C14H12CuN6NiO2 (space group C2/c, #15) by r2SCAN+rVV10 -> density-of-states mass of conduction electrons 11 m_e, effective density of states for electrons at T = 300 K 9.4e+20 cm^-3, gap to the next-higher conduction band in the same spin channel 0.00 eV, ΔE from CBM to opposite-spin CBM 0.64 eV, hole mass 4.2 m_e, density of states effective mass of holes 6.3 m_e
TiCrAgS4 (space group I212121, #24) by r2SCAN meta-GGA -> density-of-states mass of conduction electrons 0.54 m_e, effective density of states for electrons at T = 300 K 1e+19 cm^-3, gap to the next-higher conduction band in the same spin channel 0.07 eV, hole mass 0.43 m_e, density of states effective mass of holes 0.54 m_e, effective DOS Nv (T = 300 K) 9.9e+18 cm^-3
Re2ZnSr4O12 (space group R-3m, #166) by r2SCAN meta-GGA -> density-of-states mass of conduction electrons 6.5 m_e, effective density of states for electrons at T = 300 K 4.2e+20 cm^-3, energy difference between the first and second conduction bands 0.02 eV, hole mass 2.9 m_e, density of states effective mass of holes 11 m_e, effective DOS Nv (T = 300 K) 9.2e+20 cm^-3
Bi2AgK5 (space group R-3m, #166) by r2SCAN+rVV10 -> density-of-states mass of conduction electrons 0.16 m_e, effective density of states for electrons at T = 300 K 1.6e+18 cm^-3, energy difference between the first and second conduction bands 1.86 eV, hole mass 2.3 m_e, density of states effective mass of holes 5.9 m_e, effective DOS Nv (T = 300 K) 3.6e+20 cm^-3
TcBa3LiO6 (space group C2/c, #15) by r2SCAN meta-GGA -> density-of-states mass of conduction electrons 2.9 m_e, effective density of states for electrons at T = 300 K 1.2e+20 cm^-3, gap to the next-higher conduction band in the same spin channel 0.05 eV, ΔE from CBM to opposite-spin CBM 0.72 eV, hole mass 3.6 m_e, density of states effective mass of holes 2.2 m_e
ZnV2O(PO4)2 (space group Pnma) by r2SCAN+U -> density-of-states mass of conduction electrons 8.4 m_e, effective density of states for electrons at T = 300 K 6.1e+20 cm^-3, gap to the next-higher conduction band in the same spin channel 0.00 eV, ΔE from CBM to opposite-spin CBM 1.28 eV, hole mass 4.4 m_e, density of states effective mass of holes 2.5 m_e
SrAuNpTe3 (space group Cmcm) by r2SCAN+rVV10 -> density-of-states mass of conduction electrons 1.3 m_e, effective density of states for electrons at T = 300 K 3.5e+19 cm^-3, gap to the next-higher conduction band in the same spin channel 0.00 eV, hole mass 0.78 m_e, density of states effective mass of holes 0.78 m_e, effective DOS Nv (T = 300 K) 1.7e+19 cm^-3
Pb4Te3S (space group P4/mmm) by r2SCAN+rVV10 -> density-of-states mass of conduction electrons 0.31 m_e, effective density of states for electrons at T = 300 K 4.2e+18 cm^-3, energy difference between the first and second conduction bands 0.56 eV, hole mass 0.19 m_e, density of states effective mass of holes 0.31 m_e, effective DOS Nv (T = 300 K) 4.4e+18 cm^-3
Cs6HgBr5 (space group C2/m) by r2SCAN+rVV10 -> density-of-states mass of conduction electrons 2.5 m_e, effective density of states for electrons at T = 300 K 1e+20 cm^-3, gap to the next-higher conduction band in the same spin channel 0.00 eV, hole mass 13 m_e, density of states effective mass of holes 8.1 m_e, effective DOS Nv (T = 300 K) 5.8e+20 cm^-3
Lu6SeO12 (space group R-3, #148) by r2SCAN meta-GGA -> density-of-states mass of conduction electrons 0.86 m_e, effective density of states for electrons at T = 300 K 2e+19 cm^-3, energy difference between the first and second conduction bands 3.06 eV, hole mass 3.5 m_e, density of states effective mass of holes 9.5 m_e, effective DOS Nv (T = 300 K) 7.3e+20 cm^-3
CrK5O4F2 (space group Amm2, #38) by r2SCAN+U -> density-of-states mass of conduction electrons 4.1 m_e, effective density of states for electrons at T = 300 K 2.1e+20 cm^-3, gap to the next-higher conduction band in the same spin channel 1.46 eV, ΔE from CBM to opposite-spin CBM 0.83 eV, hole mass 21 m_e, density of states effective mass of holes 12 m_e
Ge2Ta2O7 (space group Cmc21) by r2SCAN meta-GGA -> density-of-states mass of conduction electrons 1.2 m_e, effective density of states for electrons at T = 300 K 3.2e+19 cm^-3, energy difference between the first and second conduction bands 0.15 eV, hole mass 2.5 m_e, density of states effective mass of holes 3.2 m_e, effective DOS Nv (T = 300 K) 1.4e+20 cm^-3
SrMn3(PO4)3 (space group Imma) by r2SCAN+U -> density-of-states mass of conduction electrons 1.9 m_e, effective density of states for electrons at T = 300 K 6.5e+19 cm^-3, gap to the next-higher conduction band in the same spin channel 0.74 eV, hole mass 8.4 m_e, density of states effective mass of holes 11 m_e, effective DOS Nv (T = 300 K) 8.8e+20 cm^-3
BaCoP2O8 (space group R-3, #148) by r2SCAN+U -> density-of-states mass of conduction electrons 11 m_e, effective density of states for electrons at T = 300 K 9.3e+20 cm^-3, gap to the next-higher conduction band in the same spin channel 0.20 eV, hole mass 7.1 m_e, density of states effective mass of holes 9.7 m_e, effective DOS Nv (T = 300 K) 7.5e+20 cm^-3
ZnPbCs2Br6 (space group Fm-3m, #225) by r2SCAN+rVV10 -> density-of-states mass of conduction electrons 0.69 m_e, effective density of states for electrons at T = 300 K 1.5e+19 cm^-3, energy difference between the first and second conduction bands 2.59 eV, hole mass 0.64 m_e, density of states effective mass of holes 2.0 m_e, effective DOS Nv (T = 300 K) 6.9e+19 cm^-3
TcAgO4Br (space group C2/m, #12) by r2SCAN meta-GGA -> density-of-states mass of conduction electrons 4.7 m_e, effective density of states for electrons at T = 300 K 2.6e+20 cm^-3, energy difference between the first and second conduction bands 1.61 eV, hole mass 2.3 m_e, density of states effective mass of holes 4.2 m_e, effective DOS Nv (T = 300 K) 2.1e+20 cm^-3
beta-Sr2SiO4 (space group P21/c, #14) by r2SCAN meta-GGA -> density-of-states mass of conduction electrons 0.44 m_e, effective density of states for electrons at T = 300 K 7.4e+18 cm^-3, energy difference between the first and second conduction bands 0.89 eV, hole mass 5.2 m_e, density of states effective mass of holes 5.7 m_e, effective DOS Nv (T = 300 K) 3.4e+20 cm^-3
TlRbSiS3 (space group C2/m, #12) by r2SCAN+rVV10 -> density-of-states mass of conduction electrons 1.5 m_e, effective density of states for electrons at T = 300 K 4.7e+19 cm^-3, energy difference between the first and second conduction bands 0.98 eV, hole mass 1.1 m_e, density of states effective mass of holes 2.2 m_e, effective DOS Nv (T = 300 K) 8.3e+19 cm^-3
monoclinic BiSrO3 by r2SCAN meta-GGA -> density-of-states mass of conduction electrons 0.44 m_e, effective density of states for electrons at T = 300 K 7.4e+18 cm^-3, energy difference between the first and second conduction bands 0.02 eV, hole mass 1.0 m_e, density of states effective mass of holes 3.8 m_e, effective DOS Nv (T = 300 K) 1.9e+20 cm^-3
LiRu3O8 (space group P21/c) by r2SCAN meta-GGA -> density-of-states mass of conduction electrons 12 m_e, effective density of states for electrons at T = 300 K 1.1e+21 cm^-3, gap to the next-higher conduction band in the same spin channel 0.00 eV, hole mass 2.2 m_e, density of states effective mass of holes 4.0 m_e, effective DOS Nv (T = 300 K) 2e+20 cm^-3
Sr3InRhO6 (space group R-3c) by r2SCAN meta-GGA -> density-of-states mass of conduction electrons 0.45 m_e, effective density of states for electrons at T = 300 K 7.6e+18 cm^-3, energy difference between the first and second conduction bands 0.51 eV, hole mass 3.4 m_e, density of states effective mass of holes 7.3 m_e, effective DOS Nv (T = 300 K) 5e+20 cm^-3
Cs2ScGaS4 (space group Fddd) by r2SCAN+rVV10 -> density-of-states mass of conduction electrons 0.61 m_e, effective density of states for electrons at T = 300 K 1.2e+19 cm^-3, energy difference between the first and second conduction bands 0.15 eV, hole mass 2.0 m_e, density of states effective mass of holes 2.8 m_e, effective DOS Nv (T = 300 K) 1.1e+20 cm^-3
Co2Fe3CrP6O24 (space group R3, #146) by r2SCAN+U -> density-of-states mass of conduction electrons 8.1 m_e, effective density of states for electrons at T = 300 K 5.8e+20 cm^-3, gap to the next-higher conduction band in the same spin channel 0.01 eV, ΔE from CBM to opposite-spin CBM 2.15 eV, hole mass 8.8 m_e, density of states effective mass of holes 5.5 m_e
OsFr2BrClF4 (space group Fmm2, #42) by r2SCAN meta-GGA -> density-of-states mass of conduction electrons 15 m_e, effective density of states for electrons at T = 300 K 1.4e+21 cm^-3, gap to the next-higher conduction band in the same spin channel 0.34 eV, hole mass 13 m_e, density of states effective mass of holes 7.2 m_e, effective DOS Nv (T = 300 K) 4.8e+20 cm^-3
SnCaS3 (space group R-3, #148) by r2SCAN meta-GGA -> density-of-states mass of conduction electrons 1.6 m_e, effective density of states for electrons at T = 300 K 5e+19 cm^-3, energy difference between the first and second conduction bands 0.24 eV, hole mass 1.5 m_e, density of states effective mass of holes 6.6 m_e, effective DOS Nv (T = 300 K) 4.3e+20 cm^-3
HgTlLiF6 (space group P-31c, #163) by r2SCAN meta-GGA -> density-of-states mass of conduction electrons 0.49 m_e, effective density of states for electrons at T = 300 K 8.6e+18 cm^-3, energy difference between the first and second conduction bands 1.44 eV, hole mass 2.4 m_e, density of states effective mass of holes 11 m_e, effective DOS Nv (T = 300 K) 8.7e+20 cm^-3
CaSrAsBr (space group R3m, #160) by r2SCAN+rVV10 -> density-of-states mass of conduction electrons 1.1 m_e, effective density of states for electrons at T = 300 K 2.9e+19 cm^-3, energy difference between the first and second conduction bands 1.45 eV, hole mass 2.1 m_e, density of states effective mass of holes 3.1 m_e, effective DOS Nv (T = 300 K) 1.4e+20 cm^-3
Gadox (Gd2O2S) by r2SCAN meta-GGA -> density-of-states mass of conduction electrons 1.3 m_e, effective density of states for electrons at T = 300 K 3.7e+19 cm^-3, gap to the next-higher conduction band in the same spin channel 0.40 eV, hole mass 1.3 m_e, density of states effective mass of holes 2.9 m_e, effective DOS Nv (T = 300 K) 1.3e+20 cm^-3
silinaite (NaLiSi2O5·2H2O) by r2SCAN meta-GGA -> density-of-states mass of conduction electrons 0.52 m_e, effective density of states for electrons at T = 300 K 9.4e+18 cm^-3, energy difference between the first and second conduction bands 2.25 eV, hole mass 4.5 m_e, density of states effective mass of holes 5.1 m_e, effective DOS Nv (T = 300 K) 2.9e+20 cm^-3
C28H16Cd2N4O8 (space group P-1, #2) by r2SCAN+rVV10 -> density-of-states mass of conduction electrons 4.3 m_e, effective density of states for electrons at T = 300 K 2.3e+20 cm^-3, energy difference between the first and second conduction bands 0.30 eV, hole mass 7.1 m_e, density of states effective mass of holes 9.3 m_e, effective DOS Nv (T = 300 K) 7.2e+20 cm^-3
C8H6N4O2 (space group P21/c, #14) by r2SCAN+rVV10 -> density-of-states mass of conduction electrons 6.5 m_e, effective density of states for electrons at T = 300 K 4.1e+20 cm^-3, energy difference between the first and second conduction bands 0.00 eV, hole mass 2.9 m_e, density of states effective mass of holes 7.0 m_e, effective DOS Nv (T = 300 K) 4.6e+20 cm^-3
TaN3H9F5 (space group P21/c, #14) by r2SCAN+rVV10 -> density-of-states mass of conduction electrons 10 m_e, effective density of states for electrons at T = 300 K 8.3e+20 cm^-3, energy difference between the first and second conduction bands 0.00 eV, hole mass 10 m_e, density of states effective mass of holes 13 m_e, effective DOS Nv (T = 300 K) 1.2e+21 cm^-3